Simulation summary

Crystal, Symmetry, Case, Method, Remark, Result
orthorhombic iron tetraboride, -, "(010) facet, 10.5 Å film", GGA-PBE, doubtful, DOS near EF (about ±0.2 eV) 0.261 states/eV per atom
YP, Fm-3m, "(001) surface, 8.4 Å film", GGA-PBEsol, doubtful, DOS near EF (about ±0.2 eV) 0.088 states/eV per atom
palladium ditelluride, -, "slab cut parallel to the (10-10) plane, about 11 Å thick, with I for the outermost Te", GGA-PBE, -, DOS near EF (about ±0.2 eV) 0.295 states/eV per atom
TiW, Cmmm, -, GGA-PBE, -, DOS near EF (about ±0.2 eV) 1.351 states/eV per atom; average Fermi velocity 4.164 10⁵ m/s
C1 N2 Ta3, #38, "(010) facet, 4.6 Å film", GGA-PBE, -, DOS near EF (about ±0.2 eV) 1.063 states/eV per atom
platinum chromium antimonide (PtCrSb₂), -, "slab cut parallel to the (10-10) plane, about 7 Å thick", AM05, -, DOS near EF (about ±0.2 eV) 0.498 states/eV per atom; spin polarisation of the electronic states near the Fermi level 34.00 %; largest on-site spin moment 3.072 Bohr magnetons
Nb1 S1 Se1, #6, "two-dimensional structure, 2 layers", r²SCAN, -, DOS near EF (about ±0.2 eV) 0.705 states/eV per atom
tantalum(IV) sulfide, #166, "two-dimensional structure, 3 layers", LDA, doubtful: the differences between the cells may be largely numerical noise or rounding, DOS near EF (about ±0.2 eV) 0.496 states/eV per atom
SnSi4CGe4, Imm2, "(100) surface, 3.8 Å film", r2SCAN+D3(BJ), -, DOS near EF (about ±0.2 eV) 0.195 states/eV per atom
ZrSnSe4, C2/m, -, r2SCAN+rVV10, -, DOS near EF (about ±0.2 eV) 0.155 states/eV per atom
Ag2CuSb, Pmn21, -, WC, -, DOS near EF (about ±0.2 eV) 0.243 states/eV per atom
VPtNi intermetallic, #15, "(001) facet, 10.7 Å film", WC, -, DOS near EF (about ±0.2 eV) 0.891 states/eV per atom
GaAl₂ intermetallic, #12, -, r2SCAN+D3(BJ), -, DOS near EF (about ±0.2 eV) 0.364 states/eV per atom
dhcp aluminum, -, -, GGA-PBE, -, DOS near EF (about ±0.2 eV) 0.417 states/eV per atom; average Fermi velocity 12.59 10⁵ m/s
RhCu₂ intermetallic, #139, -, GGA-PBEsol, -, DOS near EF (about ±0.2 eV) 1.034 states/eV per atom; average Fermi velocity 3.276 10⁵ m/s
lithium silver germanide (Li₂AgGe), #225, "(110) facet, 8.7 Å film", GGA-PBEsol, -, DOS near EF (about ±0.2 eV) 0.381 states/eV per atom
cobalt, #227, "(111) facet, 13.2 Å film", r2SCAN+rVV10, -, DOS near EF (about ±0.2 eV) 0.921 states/eV per atom; spin polarisation of the electronic states near the Fermi level -72.94 %; largest on-site spin moment 2.085 Bohr magnetons
MgAl intermetallic, #166, "(10-10) facet, 14.0 Å film", GGA-PBEsol, -, DOS near EF (about ±0.2 eV) 0.446 states/eV per atom
Ge2 Pb1 Si1, #160, "(11-20) facet, 8.3 Å film", LDA, doubtful, DOS near EF (about ±0.2 eV) 0.203 states/eV per atom
nickel gallium antimonide (Ni₃Ga₂Sb₂), #12, "(110) facet, 10.9 Å film", LDA, -, DOS near EF (about ±0.2 eV) 0.485 states/eV per atom
WMo, Pmm2, "(010) surface, 20.0 Å film", r²SCAN, -, DOS near EF (about ±0.2 eV) 0.597 states/eV per atom
Au2CuSn3, P-3m1, "(10-10) surface, 7.4 Å film", GGA-PBE, -, DOS near EF (about ±0.2 eV) 0.560 states/eV per atom
bismuth oxytelluride, #139, -, GGA-PBE, -, DOS near EF (about ±0.2 eV) 0.050 states/eV per atom
titanium vanadium silicide (TiVSi₄), #22, -, LDA, -, DOS near EF (about ±0.2 eV) 0.339 states/eV per atom